Formula, Symmetry, System, Method, Result
tetragonal Hg2ZnTeSe2, #119, -, r²SCAN+rVV10, formation enthalpy -0.37 eV per atom
tetragonal SrCu2O4(105) slab, #141, slab: large, the study of adsorption in HSE06+D4 (starting from r²SCAN's structures), adsorption energy E_ads of OH calculated using HSE06 with the D4 dispersion correction 0.04 eV
tetragonal YZrSiS2, #129, -, r²SCAN, net magnetic moment μ 0.00 μB/atom
cubic perovskite BaZrO3, -, -, r²SCAN, net magnetic moment μ 0.00 μB/atom
BaLa2SiO3N2, P4/mbm, -, r²SCAN+rVV10, net magnetic moment μ 0.00 μB/atom
BaSr(TeO3)2, P21, (100) surface, r²SCAN+rVV10, E_vac − E_VBM (semilocal DFT) 5.73 eV; electron affinity (semilocal DFT) 1.63 eV
tetragonal CsTa4Ni20Cu4Te4, #123, -, r²SCAN+rVV10, mass density 8.94 g/cm³; atomisation energy per atom 5.05 eV per atom; DOS(E_F) 0.338 per eV per atom
calcio-olivine (Ca2SiO4), -, O_i center, r²SCAN, E_b of one added O atom -1.09 eV; relaxation volume of one O interstitial 7.4 Å³; M_tot(host cell + one O atom) − M_tot(host cell) 0.00 Bohr magnetons
Zr(CO3)(OH)2, P21, -, r²SCAN+rVV10, shear modulus μ 51 GPa; E-modulus 131 GPa
orthorhombic InGa4Sb5(510) slab, #36, -, r²SCAN, surface energy σ 0.44 J/m2
B7O2N5F2, P21, -, r²SCAN+rVV10, atomic volume 10.3 Å^3/atom
monoclinic Re3I5Cl4, #11, -, r²SCAN, net magnetic moment μ 0.00 μB/atom
tetragonal LiAgBeGeS4, #82, -, HSE, atomic volume 19.1 Å^3/atom
hexagonal Zr3Os3SiP2, #189, -, r²SCAN, atomic volume 15.5 Å^3/atom
trigonal Sr3Ti14N21, #143, H_i center, r²SCAN, E_b of one added H atom 1.77 eV; relaxation volume of one H interstitial -0.4 Å³; M_tot(host cell + one H atom) − M_tot(host cell) 0.00 Bohr magnetons
BaNd4Os5Si15, I4, "neutral Nd vacancy, Nd-rich", r²SCAN, E_form 5.25 eV